Simulation summary

1. Sn in place of one Si atom in the top plane of the Ni/Si-terminated NiSi(111) surface, axes b < a < c: rev-vdW-DF2 height of the tin atom over the uppermost atoms of the pristine surface 0.62 angstrom, off-site displacement of Sn 0.68 angstrom, closest tin–nickel contact distance 2.66 angstrom, closest tin–silicon contact distance 2.90 angstrom, Sn Bader charge 0.41 e, Δr_max (host atoms) 0.10 angstrom
2. gas-phase reaction HfCpCl3 + C6H5OH → Hf(OC6H5)Cl3 + CpH, second reactant: a molecular model of a phenolic hydroxyl; surface modeled: an oxidised carbon mask, or a resist: ωB97X-D3(BJ) change in entropy from reactants to products at 298 K and 1 bar 19.5 J/(mol K), zero-point energy correction to the reaction enthalpy -6.4 kJ mol⁻¹
3. the reaction MoOCl* → MoO* + Cl* on Mo(111): rev-vdW-DF2 (remark: this method puts whole depositions too far uphill) reaction energy for separately adsorbed reactants and products 0.07 eV
4. elementary step NbF5* + SiH3* → NbF4* + SiH3F* on Si-terminated NbSi2(10-12): r²SCAN+rVV10//rev-vdW-DF2 (remark: this method puts whole depositions too far uphill) reaction energy for separately adsorbed reactants and products -0.53 eV
5. diffusion of the Ti vacancy along the (011) twin boundary in C54 TiSi2, in the a<b<c setting: RPBE (remark: not checked against measurements) ΔE_m ([100]) 3.78 eV, ΔE_m ([01-1]) 2.33 eV, lowest-direction migration energy relative to bulk -1.24 eV, migration barrier in the easiest direction minus the bulk's, plus the segregation energy -1.61 eV
6. wz-ZnO with 4.17% of the O sites vacant and no compensating defects, relaxed lattice, Zn48O46 simulation cell, single ferroelectric domain: r²SCAN+rVV10 (remark: not checked against measurements) piezoelectric stress coefficient e33 1.27 C/m², piezoelectric stress coefficient e31 -0.58 C/m², piezoelectric stress coefficient e15 -0.45 C/m², piezoelectric stress constant e31,f of a clamped thin film -1.22 C/m²
7. low-density amorphous InGaZnO4 (5.24 g/cm³), O atom (bonded to 2 In and 1 Ga; 3.53 Å from the defect) at interstitial H (charge +1; as a hydroxyl; nearest metals Ga at 2.4 Å, In at 2.6 Å, Zn at 3.2 Å, Zn at 3.4 Å and Ga at 3.8 Å): r²SCAN (remark: such values missed their lab check; a learned potential made the glass; the structure isn't a minimum in HSE06) C_Q (e²qQ/h) of ¹⁷O 4.61 MHz, electric-field-gradient (EFG) asymmetry η 0.88
8. amorphous Al2O3 with 7.2×10¹⁴ OH/cm², reaction Mo(cht)(CO)3 → Mo(cht)(CO)2* + CO (Mo(cht)(CO)3 = tricarbonyl(cycloheptatriene)molybdenum) at a full inhibitor layer of aniline (bound by aniline + OH* → C6H6N* + H2O; 4.5 per nm²), supercell area 1.11 nm², p_gas = 10 Pa: transition-state theory on rev-vdW-DF2//r²SCAN+rVV10 (remark: not checked against measurements; a structure isn't fully relaxed; from a constrained structure, not a true saddle; one patch of a glass that a learned potential made; other bonds change too; the slab has a lower form; with estimated vibrations) log10 of the surface reaction rate constant relative to the adsorbed state, k in s⁻¹, T = 250 °C -73.9
9. bare TiN(100), reaction [CO2]H* + RuO4 → [CO2]ORuO2(OH)* at a full inhibitor layer of HCOOH (bound by HCOOH → CHO2* + ½ H2; 5.6 per nm²), 1.78 nm² cell: optB88-vdW//r²SCAN+rVV10 (remark: not checked against measurements; its electronic state is in doubt; the adsorbed precursor is ionized, so this holds only at about one per cell) activation barrier from the adsorbed state 0.67 eV
10. Si_W in free-standing monolayer 2H-WSe2: r²SCAN+rVV10 with spin–orbit coupling (remark: such values missed their lab check) (−/2−) charge transition level above the VBM 1.59 eV, (−/2−) charge transition level below the CBM -0.18 eV, (-1/-2) transition level referenced to vacuum -3.50 eV
11. the reaction RuCp(CO)* → Ru(CO)* + (Cp)* on Ru(10-11): RPBE//rev-vdW-DF2 (remark: this method puts whole depositions too far uphill) reaction energy for separately adsorbed reactants and products 0.43 eV
12. elementary step BHF* + * → BF* + H* on Ir(111): optB88-vdW//rev-vdW-DF2 (remark: not checked against measurements) reaction energy for separately adsorbed reactants and products -1.29 eV